Computed values

Nb3Ga2 (P4/mbm); DFT-r2SCAN; Ead of F using r²SCAN -2.676 eV
8H-ZnS(11-20) surface; HSE06, as a correction to r²SCAN+rVV10; ionization energy I from DFT-HSE06 6.77 eV; electron affinity χ of the lowest-energy surface calculated with HSE06 3.33 eV [experiment: ZnS (cubic, F-43m): electron affinity 3.9 eV (298 K); ZnS (phase not stated): ionisation energy 7.5 eV]
triclinic Rb₂In₂B₂P₄O₁₆(OH)₂ (P-1, #2); DFT-r2SCAN; mass density 3.72 g/cm^3; decomposition energy ΔEd (compound minus competing phases) -13 meV atom⁻¹; cohesive energy per atom 5.24 eV per atom
tetragonal Ag₂InGaS₄ (I-4, #82), neutral Ag monovacancy (V_Ag); r²SCAN with the RPA's correction; RPA-corrected E_f(V_Ag) 1.37 eV
monoclinic BiAl(BO₃)₂ (C2, #5), neutral O monovacancy (V_O); DFT-r2SCAN; vacancy-induced change in total magnetic moment 0.00 μB
tetragonal BaSnCl₂F₂(001) surface (P4mm, #99); DFT-r2SCAN (remark: perhaps lowered by a distortion); surface energy σ 0.2 J/m2
GaAl7V24O72 (P-1); DFT-HSE06; bandgap calculated with spin–orbit coupling (SOC) 3.89 eV
zircon LuVO₄; HSE06 with spin-orbit coupling; calculated band gap 4.5 eV [experiment: band gap 3.8 eV (single crystal)]
orthorhombic ZrNiSb (Pnma, #62); DFT-HSE06; calculated band gap 0.0 eV
Cu2CdSnTeSe3 (Cm); DFT-r2SCAN; mass density 5.79 g/cm^3; decomposition energy ΔEd (compound minus competing phases) 19 meV atom⁻¹; cohesive energy per atom 3.14 eV per atom
tetragonal UAuSb₂ (P4/nmm, #129); r²SCAN+rVV10; elongation of the Wulff polyhedron 1.05; degree of flatness of the equilibrium particle shape 1; average surface energy γ_avg of the Wulff particle 1.04 J/m2; formation energy of a 5 nm nanoparticle -0.281 eV per atom; particle sphericity from the Wulff construction 0.97; area fraction of {001} facets in the Wulff shape 1.7 %
Sc3Se (Pnma); DFT-r2SCAN; atomic volume 22 Å³/atom